When Ge on C's site next to a vacancy of C in C (space group Fd-3m) (net spin 2 μB at charge 0 and 1 μB at charge -1) is calculated with HISS (remark: such values missed their lab check), the 0 K emission peak width (FWHM) for capture of a CBM electron by the 0 charge state is 0.24 eV and the emission linewidth at 0 K for hole capture by the -1 charge state is 0.09 eV. When silver substituting for gallium (AgGa) in wurtzite GaN (space group P6₃mc) (overall spin moment 3 μB when the defect charge is +1, 2 μB when it is 0) is calculated with DD-r²SCAN (remark: such values missed their lab check), the 0 K emission peak width (FWHM) for capture of a CBM electron by the +1 charge state is 0.35 eV and the emission linewidth at 0 K for hole capture by the 0 charge state is 0.33 eV. We ran DFT-r2SCAN on interstitial Ti in beta-Si3N4 (space group P63/m) (net spin 2 μB at charge 0 and 1 μB at charge -1, in a metastable form at charge 0) (remark: one charge is never the lowest (negative U); such values missed their lab check) and found that its 0 K emission peak width (FWHM) for capture of a CBM electron by the 0 charge state is 0.44 eV and its emission linewidth at 0 K for hole capture by the -1 charge state is 0.51 eV. We ran DD-r²SCAN on tellurium substituting for oxygen (TeO) in monoclinic HfO₂ (space group P2₁/c) (oxygen site having 4 hafnium neighbours, mean distance 2.20 Å, excess of spin-up over spin-down worth 1 μB at charge +5 and 0 μB at charge +4, charge +5 relaxed to a metastable form) (remark: it has rearranged away from the named sites; one charge is never the lowest (negative U); an unsure charge correction; such values missed their lab check) and found that its 0 K emission peak width (FWHM) for capture of a CBM electron by the +5 charge state is 0.51 eV. We ran DFT-r2SCAN on a missing carbon atom next to titanium substituting for silicon (VC–TiSi) in 4H-SiC (space group P6₃mc) (hk pair with h on the C sublattice and k on the Si sublattice, net magnetic moment 0 μB when the charge is +2 and 1 μB when it is +1) (remark: such values missed their lab check) and found that its 0 K emission peak width (FWHM) for capture of a CBM electron by the +2 charge state is 0.35 eV. We ran DD-r²SCAN on vanadium substituting for gallium in ZnGaInO₄ (space group P2/m) (cation-ordered cell, M = 0 μB at charge +2, M = 1 μB at charge +1) (remark: such values missed their lab check) and found that its 0 K emission peak width (FWHM) for capture of a CBM electron by the +2 charge state is 0.57 eV and its emission linewidth at 0 K for hole capture by the +1 charge state is 0.50 eV. We ran DD-r²SCAN on a fluorine interstitial defect next to a monovacancy (Fᵢ–v_Si) in diamond cubic Si (overall spin moment 1 μB when the defect charge is 0, 2 μB when it is -1) (remark: a lower electronic state was found; the spin is unsure; such values missed their lab check) and found that its emission linewidth at 0 K for hole capture by the -1 charge state is 0.10 eV. We ran DD-r²SCAN on a missing oxygen atom (VO) in alpha-Al₂O₃ (space group R-3c) (overall spin moment 1 μB when the defect charge is -1, 0 μB when it is -2) (remark: one charge is never the lowest (negative U); a lower electronic state was found; such values missed their lab check) and found that its emission linewidth at 0 K for hole capture by the -2 charge state is 0.73 eV. We ran DFT-r2SCAN on an iridium interstitial defect (Irᵢ) in ZB GaAs (overall spin moment 1 μB when the defect charge is +2, 2 μB when it is +1) (remark: the spin is unsure; such values missed their lab check) and found that its 0 K emission peak width (FWHM) for capture of a CBM electron by the +2 charge state is 0.09 eV. When cobalt substituting for hafnium (CoHf) in ZrHfO₄ (space group Pc) (overall spin moment 4 μB when the defect charge is -1, 3 μB when it is -2) is calculated with DFT-r2SCAN (remark: the host also self-traps holes; such values missed their lab check), the emission linewidth at 0 K for hole capture by the -2 charge state is 0.45 eV. We ran DFT-r2SCAN on gallium substituting for phosphorus (GaP) in cubic InP (space group F-43m) (overall spin moment 1 μB when the defect charge is -1, 0 μB when it is -2) (remark: such values missed their lab check) and found that its emission linewidth at 0 K for hole capture by the -2 charge state is 0.13 eV. When silicon substituting for aluminum (SiAl) in 2H-AlN (overall spin moment 1 μB when the defect charge is 0, 0 μB when it is -1) is calculated with DD-r²SCAN (remark: one charge is never the lowest (negative U); a lower electronic state was found; such values missed their lab check), the emission linewidth at 0 K for hole capture by the -1 charge state is 0.69 eV.